First-principles data

With r2SCAN on HSE06 geometries, we obtain for Al on Si's site next to a vacancy of Si in diamond cubic Si (Fd-3m) (charge -2, spin 1/2, about C2h symmetry, nucleus: Si with 4 Si at 2.36 to 2.39 Å, 4.02 Å from the atom with the most spin, mean of 4 alike) (remark: the isotropic part lacks core polarization) a Si-29 contact hyperfine constant of -7.29 MHz and an anisotropic part b of the silicon-29 hyperfine interaction (where A∥ = a + 2b) of -1.36 MHz. With r2SCAN+rVV10, we obtain for polar orthorhombic (Pca21) HfO2 with Bi on 6.25% of the cation sites and compensating vacancies on 1.56% of the O sites (stress-free, one quasi-random Hf30Bi2O63 cell, lowest unconstrained path found for polarization reversal in 32 formula units) (remark: not checked against measurements) an energy barrier to polarisation reversal, ΔE_b of 50.9 meV per formula unit. Calculations on monoclinic ZrO2 of space group P21/c doped with La at a 3.12% cation-site fraction and Cl at a 1.56% anion-site fraction (σ = 0, single SQS configuration, Zr31LaO63Cl) with r2SCAN+rVV10 (remark: not checked against measurements) yield a bulk modulus K (VRH) of 164 GPa and a Hill shear modulus, G_H of 91 GPa. Calculations on an Mo atom inserted into amorphous W2C (relaxed from the largest voids, site-averaged) with r2SCAN (remark: a learned potential made the glass) yield a Bader charge of Mo at its equilibrium site of 0.71 e, a Bader volume of Mo at its equilibrium site of 13.5 Å³, a magnetic moment on Mo at its relaxed site of 0.0 μB and an equilibrium distance between Mo and the closest atom of 2.08 Å. With harmonic transition-state theory on RPBE//rev-vdW-DF2, we obtain for the reaction Co(Cp)* + O* → Co* + cyclo[CH(O)CHCHCHCH]* on Co(0001) (remark: the saddle is only one stage's, and another may be higher; a lower path, on which other bonds change too, may exist; DFT didn't follow the whole path) a log10(k_f/s⁻¹) at 200 °C, per site at unit coverages of -19.2, a log10(k_f/s⁻¹) at 300 °C, per site at unit coverages of -13.8, a log10(k_f/s⁻¹) at 400 °C, per site at unit coverages of -10.0 and a log10 of the reverse rate coefficient in s⁻¹ per surface site at 300 °C, for unit coverages of the reacting species of 3.2. With ωB97M-V//ωB97X-D3(BJ), we obtain for Br⁺ elimination from SeBr(NH2)⁺ in vacuum to yield Se(NH2) (remark: not checked against measurements) an energy change on dissociation at 0 K of 5.12 eV. Calculations on the gas-phase ion-pair formation e⁻ + ZrPhCl3 → ZrPhCl2⁺ (rearranged) + Cl⁻ + e⁻ with PBE0-D3(BJ)//ωB97X-D3(BJ) (remark: not checked against measurements) yield a 0 K thermochemical limit for the reaction of 8.17 eV. With r2SCAN, we obtain for an O atom (bonded to 1 In, 1 Ga and 1 Zn; 2.79 Å from the defect) at an O vacancy holding two H (charge +2; as one H on metal and a hydroxyl; the missing O was bonded to 2 In, 1 Ga and 1 Zn; nearest metals Ga at 1.9 Å, In at 2.2 Å, In at 2.6 Å, Zn at 2.6 Å and Zn at 3.5 Å) in amorphous InGaZnO4 of low density (4.75 g/cm³) (remark: such values missed their lab check; a learned potential made the glass) a ¹⁷O quadrupolar coupling constant C_Q of 5.54 MHz and an EFG tensor asymmetry of 0.07. With HSE06 on r2SCAN geometries, we obtain for a Ga atom (bonded to 4 O; 3.10 Å from the defect) at an O vacancy holding one H (charge +1; as H on metal; the missing O was bonded to 2 In and 1 Ga; nearest metals In at 1.9 Å, In at 2.1 Å, Ga at 2.6 Å, Ga at 3.1 Å and Ga at 3.3 Å) in amorphous In-Ga oxide (In:Ga = 2:1) (remark: such values missed their lab check; a learned potential made the glass) a ⁷¹Ga quadrupolar coupling constant C_Q of 21.6 MHz. Calculations on the gas-phase ion-pair formation e⁻ + BBr3(py) → BBr3⁻ + pyridine⁺ + e⁻ (py: pyridine) with PBE0-D3(BJ)//ωB97X-D3(BJ) (remark: not checked against measurements) yield a 0 K thermochemical limit for the reaction of 9.26 eV. Calculations on an O atom (neighbours Ga at 1.87 Å (which has 4 O), In at 2.15 Å (5 O), In at 2.17 Å (5 O); 2.83 Å from the defect) at an O vacancy holding one H (charge +1; as H on metal; the missing O was bonded to 1 In, 1 Ga and 2 Zn; nearest metals Zn at 2.0 Å, Zn at 2.0 Å, In at 2.5 Å, Ga at 2.9 Å and Ga at 3.2 Å) in amorphous In-Ga-Zn oxide (In:Ga:Zn = 3:1:2) with r2SCAN ΔSCF (remark: not checked against measurements; a learned potential made the glass; without the cell's charged background, about 0.2 eV higher per unit of positive charge) yield an O 1s chemical shift in binding energy, referenced to the average of all O sites in the defect-free film of 0.31 eV. With DLPNO-CCSD(T)/CBS//B3LYP-D4 plus ωB97M-V/SMD solvation, we obtain for the reaction of CH3C(O)OOH with SiH(OH)3 in water to give CH3COOH and Si(OH)4 (un-ionized molecules at 1 M in pure water, without explicit solvation) (remark: checked against only a few measurements) a reaction free energy at 25 °C of -458.6 kJ/mol. With r2SCAN+rVV10, we obtain for SiH(NMe2)3 adsorbed on bare Ni(111) (molecularly adsorbed at 1.20 per nm²) (remark: at best metastable, as a reacted form is lower in r2SCAN+rVV10) a shortest H_ads–Ni_surf bond distance of 1.63 Å, a largest change in d(Si–H) from the free to the adsorbed molecule of 0.082 Å and a largest change in d(Si–N) from the free to the adsorbed molecule of -0.020 Å. Calculations on the reaction PhSH → SH* + C6H5* (PhSH = benzenethiol) on clean Cu(111) (simulation cell cross-section 0.88 nm²) with r2SCAN+rVV10 (remark: not checked against measurements) yield a ΔE, separated reactants → adsorbed products of -1.44 eV. Calculations on the reaction Zn(C2H5)(hfac)* → Zn(hfac)* + C2H5* on Rh(111) (hfac: hexafluoroacetylacetonate) with rev-vdW-DF2 (remark: this method puts whole depositions too far uphill) yield an energy change of the surface reaction, each species adsorbed on its own of -0.10 eV. With LAK on r2SCAN geometries, we obtain for an O atom (bonded to 2 In and 2 Zn at 1.98 to 2.47 Å) in amorphous In-Ga-Zn oxide (In:Ga:Zn = 5:1:6) (defect-free, quenched sample 1) (remark: such values missed their lab check; a learned potential made the glass; the sign means little, as η is near 1) a ¹⁷O quadrupolar coupling constant C_Q of -2.22 MHz. Calculations on Pd at the Cu(111)/bcc Ta(110) coincidence interface (area per solute 0.78 nm², surface cell ratio 14:10, relative rotation 10.2°, residual Ta strain 3.1% / -2.7%) with PBEsol (remark: the same calculation in r2SCAN missed its lab check; an idealized interface, with no sites tried inside the Ta; the conductor would break within itself first) yield a Rice-Wang embrittlement energy per solute atom, signed negative for embrittlers and positive for cohesion enhancers, solute ending up on the Cu fracture surface of 0.29 eV. Calculations on an O vacancy decorated with NH near the interface of amorphous Al2O3 on amorphous InGaZnO4 (0.4 Å from interface 2 on the amorphous Al2O3 side) with HSE06 (remark: one site in one model; includes a wider rearrangement of the stack; an unsure charge correction; a lower structure may be missing; not checked against measurements) yield a NH binding energy referenced to the isolated radical (E_F at the conduction band edge E_C of amorphous InGaZnO4, positive if favorable) of 3.88 eV. Calculations on the reaction MoH(NH2)Cp2* + H* → Mo(NH2)Cp2* + H2* on Mo/N-terminated β-Mo2N(001) with rev-vdW-DF2 (remark: further bonds break past the saddle) yield a d_TS(Mo-H), breaking bond of 3.14 Å, a TS distance of the nascent H–H bond of 0.78 Å, a magnitude of the TS imaginary frequency with the slab atoms held fixed of 318 1/cm, a net Bader charge on the adsorbate in the activated complex of -1.16 e and a ZPE(TS) − ZPE(reactant state) of -0.01 eV. With RPBE, we obtain for the Σ17 (410)[001] symmetric tilt grain boundary in rock-salt HfN (remark: not checked against measurements) a γ_GB of 1.761 J m⁻². Calculations on an In atom (neighbours O at 2.14, 2.14, 2.14, 2.22, 2.24 and 2.32 Å; nearest metal Zn at 3.17 Å; 4.65 Å from the defect) at an O vacancy (charge +1; the missing O was bonded to 1 In, 1 Ga and 1 Zn; nearest metals Ga at 1.7 Å, Zn at 2.0 Å, In at 2.1 Å, In at 3.2 Å and Zn at 3.5 Å) in amorphous mixed oxide of indium, gallium and zinc in the atomic proportions 2:3:1 with r2SCAN (remark: not checked against measurements; a learned potential made the glass; this method's Ga and In couplings were 30 to 70% too small in two measured radicals; the isotropic part lacks core polarization; this form is never the stable one in HSE06) yield a Fermi contact term for ¹¹⁵In of 65.0 MHz, a smallest-magnitude principal value of the ¹¹⁵In hyperfine tensor of 63.8 MHz, an intermediate-magnitude principal value of the ¹¹⁵In hyperfine tensor of 63.9 MHz and a principal hyperfine parameter A_ii of ¹¹⁵In (largest in magnitude) of 67.3 MHz. Calculations on the reaction of H2O2 with Si(OH)3(AsH2) in water to give H2O and Si(OH)3(OAsH2) (un-ionized molecules at 1 M in pure water, without explicit solvation) with ωB97M-V/SMD//B3LYP-D4 (remark: checked against only a few measurements) yield a reaction free energy at 25 °C of -398.2 kJ/mol and a reaction electronic energy of -413.4 kJ/mol. Calculations on gaseous Al(CH3CH(CH2)O)(CH3)2 with ωB97X-D3(BJ) yield a μ_tot of 1.06 D. Calculations on L12 Zr3In with RPBE yield a unit-cell edge length a of 4.509 Å. In the lab, Zr3In (Pm-3m) shows a = 4.46 Å (L1_2).